First-principles data

Formula; Symmetry; System; Method; Result
reaction CuH* → Cu* + H* on Al/Cu-terminated η2-CuAl(001) (axes b < c < a); -; -; harmonic transition-state theory on RPBE//rev-vdW-DF2; "log10 of the forward rate constant in s⁻¹ (200 °C) 2.6; log10 of the forward rate constant in s⁻¹ (300 °C) 4.5; log10 of the forward rate constant in s⁻¹ (400 °C) 5.9; log10 of the backward rate constant in s⁻¹ (300 °C, per site at unit coverages) 8.9"
gallium mononitride; #186; ordered alloy with silicon at a site fraction x = 1/8 on the gallium sublattice, wurtzite structure, neutral Ga7SiN8 cell of symmetry P3m1; PBEsol; "mean lattice constant a (of the host's cell) 3.175 Å; mean lattice constant c (of the host's cell) 5.197 Å"